{"compound": "pristine tungsten (110) substrate", "system": "surface W atom (bonded to 10 W, and to Si of the adsorbate; level with the adsorbate-free surface's top heavy atom) beside reacted SiH2 (split into Si (on W) and 2 × H (on W)), coverage 0.88 per nm²", "method": "r2SCAN+rVV10", "remark": "other products may be lower", "W-W bond length (min) [Å]": 2.67, "W-W bond length (max) [Å]": 3.32, "surface–adsorbate W–Si bond length [Å]": 2.43}